DFT results

When a full inhibitor layer of pivalic acid (bound by tBuCOOH + OH* → C5H9O2* + H2O) on amorphous HfO2 surface with an OH density of 6.7 nm⁻² (1.19 nm² cell, 3.3 molecules per nm²) is calculated with r2SCAN+rVV10 (remark: this method missed its lab check on layers' densities and losses; one patch of a glass that a learned potential made), the average energy change of the reaction per molecule is -0.78 eV and the reaction energy of putting back the most weakly held molecule is -0.68 eV.